{"formula": "Zn₂Ni₆Ge", "case": "(101̄0) surface slab, about 12 Å thick (on the ordered crystal's own axes), with Pd for the outermost Ni", "xc": "hybrid DFT (HSE06)", "theoretical band gap [eV]": 0.00}
{"formula": "BiZrSc", "case": "(001) surface slab, about 8 Å thick (on the ordered crystal's own axes), with Lu for the outermost Sc", "xc": "DFT (r2SCAN)", "density of states within about 0.2 eV of the Fermi level [states/eV per atom]": 0.749}
{"formula": "Ni₃Pd₄TiGe₄", "sg": "P4̄2m", "xc": "DFT (PBEsol)", "density of states within about 0.4 eV of the Fermi level [states/eV per atom]": 0.728, "spin polarisation near the Fermi level [%]": 0.67, "shear modulus (Hill average) [GPa]": 13.46, "Young's modulus (Hill average) [GPa]": 39.34, "elastic constant C11 [GPa]": 217.1, "elastic constant C12 [GPa]": 120.3}
{"formula": "AlZn₂NO₂", "sg": "Cmc2₁", "case": "(100) slab, 14.2 Å film", "xc": "hybrid DFT (HSE06)", "mean distance to the nearest neighbour [Å]": 1.858, "distance between the film's outermost nuclei [Å]": 12.38, "shortest distance between two atoms [Å]": 1.783}
{"formula": "Mn₃Rb₂Se₄", "sg": "Ibam", "case": "neutral Mn-on-Rb antisite defect, 36-atom cell, from the pure elements", "xc": "DFT (PBEsol)", "remark": "not the ground state", "formation energy [eV]": 4.04}
{"formula": "Ga₃Pd₄La₂Si", "sg": "C222", "case": "neutral Ga vacancy (5-fold site), 30-atom cell", "xc": "hybrid DFT (HSE06)", "density of states within about 0.4 eV of the Fermi level [states/eV per atom]": 0.423}
{"formula": "Sc2NO", "sg": "R-3m", "case": "neutral O vacancy, 28-atom cell", "xc": "hybrid DFT (HSE06)", "density of states within about 0.4 eV of the Fermi level [states/eV per atom]": 0.225}
{"formula": "AlNi₈", "sg": "I4/mmm", "xc": "HISS", "largest spin moment on one atom [μB]": 0.792}
{"formula": "ZnHg₂CdTe₄", "sg": "P4̄2m", "xc": "hybrid DFT (HSE06)", "theoretical widest gap near the Fermi level [eV]": 0.862, "theoretical gap between filled and empty levels [eV]": 0.862}
{"formula": "Sr2ZnS3", "sg": "Pnma", "case": "As substituting for S (site 2 of 3), 1 in 24", "xc": "r²SCAN+D3(BJ)", "theoretical widest gap near the Fermi level [eV]": 1.419, "theoretical gap between filled and empty levels [eV]": 0.516}
{"formula": "W3Mo", "sg": "C2/m", "case": "Nb substituting for Mo, 1 in 8", "xc": "PET-MAD-S 1.6 (machine-learned potential)", "substitution energy [eV]": -0.21}
{"formula": "Sc2Hf3ZrAl6", "sg": "Imm2", "xc": "hybrid DFT (HSE06)", "density of states within about 0.4 eV of the Fermi level [states/eV per atom]": 0.581}
{"formula": "Mo₃WS₄Te₄", "sg": "Cm", "case": "neutral S vacancy (site 2 of 4), 24-atom cell, from the pure elements", "xc": "DFT (PBEsol)", "remark": "doubtful: it includes the strain energy of another functional's geometry", "formation energy [eV]": 3.55}
{"formula": "Zr2MoO6", "sg": "C2/m", "xc": "DFT (LDA)", "remark": "doubtful: it includes the strain energy of another functional's geometry", "formation energy [eV per atom]": -3.18}
{"formula": "Sr2PtSn6", "sg": "P-3m1", "case": "(10-10) surface, 11.6 Å film", "xc": "v2-sregTM", "remark": "doubtful", "density of states within about 0.2 eV of the Fermi level [states/eV per atom]": 0.389}
{"formula": "PdSrTe", "sg": "P6̄m2", "case": "(112̄0) slab, 9.2 Å film", "xc": "sX-LDA", "theoretical smallest direct gap [eV]": 1.065}